Formula, Case, Theory, Remark, ΔBE(O 1s) relative to the O mean in the defect-free film [eV]
amorphous InGaZnO4 of low density (4.75 g/cm³), "O atom (neighbours Ga at 1.88 Å (which has 4 O), In at 2.07 Å (5 O), In at 2.12 Å (5 O); 2.76 Å from the defect) at an O vacancy holding one H (charge +1; as H on metal; the missing O was bonded to 2 Ga and 1 Zn; nearest metals Zn at 2.0 Å, Ga at 2.5 Å, Ga at 3.3 Å, In at 3.6 Å and In at 3.7 Å)", HSE06 ΔSCF on r2SCAN geometries, "not checked against measurements; a learned potential made the glass; includes a lasting rearrangement of the glass; without the cell's charged background, about 0.2 eV higher per unit of positive charge", 0.10